DFT results

Fe5Ni6Ir (Immm)
functional: r²SCAN
ρλ along the worst axis: 11.2 ×10⁻¹⁶ Ω m²
charge-current spin polarization P_j: 49 %

Ir4ZnB3 (Pmmm)
functional: r²SCAN
ρλ along the worst axis: 29.4 ×10⁻¹⁶ Ω m²

Y2Ir2ZnAl (Ibam, #72)
functional: r²SCAN
ρλ along the worst axis: 28.2 ×10⁻¹⁶ Ω m²

Sc2PdAl3 (P6_3/mmc, #194)
functional: r²SCAN
ρλ along the worst axis: 26.3 ×10⁻¹⁶ Ω m²
charge-current spin polarization P_j: 52 %

Y6PdSi2 (P-62m, #189)
functional: r²SCAN
ρλ along the worst axis: 67.0 ×10⁻¹⁶ Ω m²
charge-current spin polarization P_j: 25 %

Sr3YTe4 (Cmmm, #65)
functional: r²SCAN+rVV10
ρλ along the worst axis: 40.7 ×10⁻¹⁶ Ω m²

CaAgO2 (Cmme, #67)
functional: r²SCAN
ρλ along the worst axis: 121 ×10⁻¹⁶ Ω m²

In2Ga4Sn3 (C2/m, #12)
functional: r²SCAN
ρλ along the worst axis: 12.2 ×10⁻¹⁶ Ω m²

Au2SnTe3 (P-3m1, #164)
functional: r²SCAN+rVV10
ρλ along the worst axis: 19.0 ×10⁻¹⁶ Ω m²

Sr2Ag4GaSn3 (P-4m2, #115)
functional: r²SCAN
ρλ along the worst axis: 21.0 ×10⁻¹⁶ Ω m²

La4CuSn8 (Pmm2, #25)
functional: r²SCAN
ρλ along the worst axis: 83.2 ×10⁻¹⁶ Ω m²

YAuSi (Immm, #71)
functional: r²SCAN
ρλ along the worst axis: 39.6 ×10⁻¹⁶ Ω m²